Within DFT (r2SCAN), Fe2CoPt6 (Fmmm) is found to have an elastic modulus c<sub>11</sub> of 315 GPa, an elastic modulus c<sub>12</sub> of 186 GPa, an elastic modulus c<sub>13</sub> of 207 GPa, an elastic modulus c<sub>22</sub> of 327 GPa, an elastic modulus c<sub>23</sub> of 181 GPa and an elastic modulus c<sub>33</sub> of 317 GPa.
hexagonal NiZnOS (P6<sub>3</sub>mc, hexagonal) was studied in DFT (r2SCAN), where its elastic modulus c<sub>11</sub> equals 172 GPa, its elastic modulus c<sub>12</sub> equals 74.4 GPa, its elastic modulus c<sub>13</sub> equals 77.8 GPa, its elastic modulus c<sub>33</sub> equals 227 GPa and its elastic modulus c<sub>44</sub> equals 35.2 GPa.
monoclinic C<sub>18</sub>H<sub>12</sub>N<sub>2</sub>NiS<sub>2</sub> (P2<sub>1</sub>/c, monoclinic) was studied in r2SCAN+rVV10, where its elastic modulus c<sub>44</sub> equals 16.8 GPa, its elastic modulus c<sub>55</sub> equals 4.4 GPa, its elastic modulus c<sub>66</sub> equals 7.4 GPa, its elastic modulus c<sub>15</sub> equals -0.1 GPa, its elastic modulus c<sub>25</sub> equals -0.8 GPa and its elastic modulus c<sub>35</sub> equals -1.6 GPa.
Within r2SCAN+U, FeNbO4 (C2/m) is found to have an elastic modulus c<sub>46</sub> of -1.8 GPa.
kieserite-type MgSeO<sub>4</sub>·H<sub>2</sub>O was studied in DFT (r2SCAN), where its elastic modulus c<sub>44</sub> equals 26.9 GPa, its elastic modulus c<sub>55</sub> equals 40.0 GPa, its elastic modulus c<sub>66</sub> equals 23.4 GPa, its elastic modulus c<sub>15</sub> equals -23.7 GPa, its elastic modulus c<sub>25</sub> equals -8.5 GPa and its elastic modulus c<sub>35</sub> equals -9.6 GPa.
Within DFT (r2SCAN), tetragonal Co<sub>2</sub>BaGeAs (I4mm, tetragonal) is found to have an elastic modulus c<sub>11</sub> of 129 GPa, an elastic modulus c<sub>12</sub> of 11.3 GPa, an elastic modulus c<sub>13</sub> of 53.5 GPa, an elastic modulus c<sub>33</sub> of 84.8 GPa, an elastic modulus c<sub>44</sub> of 43.8 GPa and an elastic modulus c<sub>66</sub> of 42.8 GPa.
Within DFT (r2SCAN), anti-Ruddlesden–Popper Ca4As2O (I4/mmm) is found to have an elastic modulus c<sub>11</sub> of 138 GPa, an elastic modulus c<sub>12</sub> of 22.4 GPa, an elastic modulus c<sub>13</sub> of 30.4 GPa, an elastic modulus c<sub>33</sub> of 119 GPa, an elastic modulus c<sub>44</sub> of 41.8 GPa and an elastic modulus c<sub>66</sub> of 43.3 GPa.
orthorhombic Ni<sub>6</sub>La<sub>12</sub>O<sub>25</sub> (C222, orthorhombic) was studied in r2SCAN+U, where its elastic modulus c<sub>44</sub> equals 77.2 GPa, its elastic modulus c<sub>55</sub> equals 100 GPa and its elastic modulus c<sub>66</sub> equals 77.3 GPa.
rhombohedral ScY<sub>3</sub>O<sub>6</sub> (R-3, rhombohedral) was studied in DFT (r2SCAN), where its elastic modulus c<sub>11</sub> equals 266 GPa, its elastic modulus c<sub>12</sub> equals 95.7 GPa, its elastic modulus c<sub>13</sub> equals 119 GPa, its elastic modulus c<sub>33</sub> equals 207 GPa, its elastic modulus c<sub>44</sub> equals 65.4 GPa and its elastic modulus c<sub>14</sub> equals -3.4 GPa.
FeNi4Pt4 (I4/mmm) was studied in DFT (r2SCAN), where its elastic modulus c<sub>11</sub> equals 354 GPa, its elastic modulus c<sub>12</sub> equals 147 GPa, its elastic modulus c<sub>13</sub> equals 190 GPa, its elastic modulus c<sub>33</sub> equals 300 GPa, its elastic modulus c<sub>44</sub> equals 115 GPa and its elastic modulus c<sub>66</sub> equals 65.4 GPa.
CaLa2CrO6 (P-1) was studied in r2SCAN+U, where its elastic modulus c<sub>24</sub> equals -18.0 GPa, its elastic modulus c<sub>25</sub> equals -0.3 GPa, its elastic modulus c<sub>26</sub> equals -26.2 GPa, its elastic modulus c<sub>34</sub> equals -8.0 GPa, its elastic modulus c<sub>35</sub> equals -33.9 GPa and its elastic modulus c<sub>36</sub> equals -3.3 GPa.
Within r2SCAN+rVV10, monoclinic Cu<sub>2</sub>Ba<sub>2</sub>Se<sub>2</sub>S (C2/m, monoclinic) is found to have an elastic modulus c<sub>46</sub> of 2.6 GPa.